DFT results

r2SCAN+rVV10 gives Dy (0001) on top of PdCoO$_{2}$ (01$\bar{1}$2) a work of interfacial separation of 4.29 J m-2, a shortest interfacial contact distance of 2.07 Å and a contact potential difference of -1.68 eV.

r2SCAN+rVV10 with HSE06 band edges gives ZrSi$_{2}$ (010) on Sr$_{3}$SiO (010) (remark: this method failed a lab check: a barrier's change between two metals on one substrate) a Schottky barrier height for electrons of 0.77 eV and a Schottky barrier height for holes of -0.09 eV.